Computed values

the Al3Ca2Si(10-11) surface in R-3m, rhombohedral was studied in r2SCAN meta-GGA, where its surface energy equals 1.03 J/m².

Co13Fe2 in P-1, triclinic was studied in r2SCAN meta-GGA, where its largest atom-resolved magnetic moment equals 2.91 μB, its net magnetization equals 2.08 T, its magnitude of the spin polarization at the Fermi level equals 61 % and its min(E_non-FM) − EFM equals 81.2 meV per magnetic atom.

Pd2Ca2Ge in Fdd2, orthorhombic was studied in r2SCAN+DMFT at 600 K with a fixed double counting, paramagnetic, where its DMFT gap in the paramagnetic phase equals 0.0 eV, its largest instantaneous local magnetic moment along one axis from DMFT equals 0.49 μB and its largest screened local moment along one axis from paramagnetic DMFT equals 0.00 μB.

Within r2SCAN meta-GGA, ZnCd2Se2S in Cmc2_1, orthorhombic is found to have a density ρ of 5.23 g cm⁻³, a decomposition energy (negative if stable) of 24 meV/atom and a cohesive energy of the solid of 2.75 eV per atom.